| crystal | system | theory | remark | average initial-state O 1s BE shift vs. the same atoms in the defect-free cell [eV] |
|---|---|---|---|---|
| InGaZnO4 quenched into the amorphous state at 3 K ps⁻¹ | 11 non-hydroxyl O atoms (those within 4 Å of the defect) at interstitial H (charge +1; as a hydroxyl; nearest metals Zn at 2.4 Å, Zn at 2.5 Å, In at 2.6 Å, Ga at 2.9 Å and In at 3.0 Å) | DFT-r2SCAN | not checked against measurements; a learned potential made the glass; includes a lasting rearrangement of the glass; without the cell's charged background, about 0.2 eV higher per unit of positive charge | 0.15 |